According to r2SCAN, antipolar orthorhombic (Pbca) Hf0.5Zr0.5O2 doped with 6.25 cat.% Ge (epitaxially strained to the (001) plane of the polar phase at -1% biaxial strain, in its own lowest-energy orientation, single Hf15Zr15Ge2O64 SQS) (remark: not checked against measurements) has a minimum pseudocubic lattice parameter of 4.978 Å, a middle pseudocubic lattice parameter of 5.070 Å and a length of the longest pseudocubic cell edge of 5.249 Å.